Calculated properties

r2SCAN+rVV10 predicts that the (001) surface of Bi2CuO4 (P4/ncc) has a specific surface energy of 0.65 J m⁻².